{"compound": "L12 Pt3Ag", "space_group": "Pm-3m, cubic", "method": "rVV10", "wavenumber of the lowest-lying optical phonon at the Brillouin zone centre (negative if imaginary) [cm-1]": 113.5}
{"compound": "RbBrF2", "space_group": "R-3m", "system": "-2.25% biaxial strain in the (0001) plane", "method": "SevenNet-l3i5 (machine-learned potential)", "wavenumber of the lowest-lying optical phonon at the Brillouin zone centre (negative if imaginary) [cm-1]": 57.28}
{"compound": "Mo2N", "space_group": "R-3m", "method": "AM05", "wavenumber of the lowest-lying optical phonon at the Brillouin zone centre (negative if imaginary) [cm-1]": 147.7}
{"compound": "SnO2", "space_group": "Pnma, orthorhombic", "system": "on the lattice of TiO2", "experimental value": "unstrained SnO2 (P42/mnm): electronic permittivity = 4.1 (approximate value); unstrained SnO2 (tetragonal, P42/mnm): refractive index = 1.996 (at 589 nm)", "method": "r²SCAN", "wavenumber of the lowest-lying optical phonon at the Brillouin zone centre (negative if imaginary) [cm-1]": 82.03, "mean clamped-ion dielectric constant": 3.791, "isotropically averaged refractive index n(λ → ∞)": 1.947}
{"compound": "Nb2MoZn", "space_group": "P4/mmm, tetragonal", "system": "-2.25% uniaxial strain along [110]", "method": "HSE06", "wavenumber of the lowest-lying optical phonon at the Brillouin zone centre (negative if imaginary) [cm-1]": 130.0}
{"compound": "GaBrI2", "space_group": "Cm, monoclinic", "method": "r2SCAN+D3(BJ)", "wavenumber of the lowest-lying optical phonon at the Brillouin zone centre (negative if imaginary) [cm-1]": 35.32}
{"compound": "SrMgAsI", "space_group": "R-3m", "method": "r2SCAN+D3(BJ)", "wavenumber of the lowest-lying optical phonon at the Brillouin zone centre (negative if imaginary) [cm-1]": 37.47}
{"compound": "Rb2AsCl5", "space_group": "I4mm, tetragonal", "method": "r²SCAN", "wavenumber of the lowest-lying optical phonon at the Brillouin zone centre (negative if imaginary) [cm-1]": 38.84, "mean clamped-ion dielectric constant": 2.836, "isotropically averaged refractive index n(λ → ∞)": 1.684, "double refraction (ne − no)": -0.158}
{"compound": "NaLiAgBi", "space_group": "F-43m, cubic", "method": "PBEsol", "wavenumber of the lowest-lying optical phonon at the Brillouin zone centre (negative if imaginary) [cm-1]": 80.66}
{"compound": "HfZrRu2Bi2", "space_group": "P-4m2, tetragonal", "method": "PBEsol", "wavenumber of the lowest-lying optical phonon at the Brillouin zone centre (negative if imaginary) [cm-1]": 70.14}
{"compound": "CsNO3", "space_group": "Pmmn", "system": "+2% biaxial strain in the (100) plane", "experimental value": "unstrained CsNO3 (hexagonal, P31): refractive index = 1.55", "method": "SOGGA", "wavenumber of the lowest-lying optical phonon at the Brillouin zone centre (negative if imaginary) [cm-1]": 41.53, "mean clamped-ion dielectric constant": 2.512, "isotropically averaged refractive index n(λ → ∞)": 1.585}
{"compound": "LaSbO4", "space_group": "I41/a, tetragonal", "method": "r2SCAN+D3(BJ)-ATM", "wavenumber of the lowest-lying optical phonon at the Brillouin zone centre (negative if imaginary) [cm-1]": 84.52, "mean clamped-ion dielectric constant": 4.040, "isotropically averaged refractive index n(λ → ∞)": 2.010, "double refraction (ne − no)": -0.020}